Computed values

compound  space group  method  result
CrCs2OF3  P2_1/m, No. 11  r²SCAN+rVV10  formation energy -2.81 eV/atom
rhombohedral lanthanum nickel manganite  -  r²SCAN+rVV10  volume 11.4 Å³/atom
Ga2Co15Sm2  R-3m, No. 166  DFT (r2SCAN)  formation energy -0.07 eV/atom
FeMnP4  P2_12_12, No. 18  DFT (PBE)  density 5.00 g/cm³; cohesive energy 4.30 eV/atom; states at Fermi level 0.21 per eV per atom
InSc  P4/mmm, No. 123  DFT (r2SCAN)  largest atomic moment 0.40 μB; magnetisation 0.00 T; size of the spin polarisation at Fermi level 0.0 %; lead of parallel spins over the best other order -4.3 meV per magnetic atom
BeCs2O2  P2_1/c, No. 14  hybrid DFT (HSE06)  volume 23.3 Å³/atom
EuSiH2  Pnma  DFT (r2SCAN)  net magnetic moment 0.00 μB/atom
MnB2O4  Ama2  r²SCAN+U  density 3.95 g/cm³